## cesium ruthenate(VI) (Pnma)
HSE06 results
computed smallest valence-to-conduction band separation at the same k-point: 2.70 eV

## AgZnGaS₃(512̄) surface (Cm)
r2SCAN+rVV10 results
surface energy: 0.63 J m⁻²